A (1 1 0)-oriented surface of Ru₃Zr₂Tb [#123] was studied in DFT (r2SCAN), where its E_vac − EF equals 3.89 eV.
Within DFT (r2SCAN), a (0 0 1)-oriented surface of WV₂ [#67] is found to have an E_vac − EF of 4.56 eV.